DFT results

Sr3PuN4 (space group Fmm2, no. 42) by r²SCAN → heat of formation -1.04 eV atom⁻¹
Ca2InGa3Al4 (space group P-4m2, no. 115) by r²SCAN → heat of formation -0.32 eV atom⁻¹